intralayer Ti interstitial in free-standing monolayer 2H-WS2
functional: rev-vdW-DF2
remark: the same atoms are lower as another defect; such values missed their lab check
(−1/−2) defect level above the top of the valence band: 2.35 eV
(−1/−2) defect level below the bottom of the conduction band: -0.48 eV
Fermi-level position of the -1/-2 charge-state transition, with the vacuum level as zero: -3.58 eV

B-Ta2O5 (space group C2/c), interstitial Ti
functional: HSE06
remark: a lower state may be missing; less sure for a partly filled d or f shell; the host's gap is unsure; this method missed its lab check
(+4/+3) defect level above the top of the valence band: 3.38 eV
(+4/+3) defect level below the bottom of the conduction band: 1.38 eV